- Sr₂ZnAsP in Cmc2₁, No. 36: r2SCAN+rVV10 and r2SCAN k²_max (thickness-shear mode) 38.1 %, max. e31,f (clamped film) 2.14 C/m², maximum piezoelectric energy-harvesting figure of merit (FOM) 25.4 GPa
- Pd₃TlH in Pm-3m, No. 221: r2SCAN (remark: without LO-TO splitting) highest phonon wavenumber at q = 0 (without LO–TO splitting) 371 1/cm